First-principles data

compound	symmetry	system	method	surface energy [J/m2]
Al$_{11}$NO$_{15}$(1 0 1) surface	#1	-	r2SCAN+rVV10	2.22
huntite C$_{4}$CaMg$_{3}$O$_{12}$(31$\bar{4}$2) surface	-	-	r2SCAN+rVV10	1.02
Cs3NbCl8	P63mc	(10-12) surface	r2SCAN+rVV10	0.18
Co$_{4}$Fe$_{5}$Ge(2 0 1) surface	#12	-	r2SCAN	2.44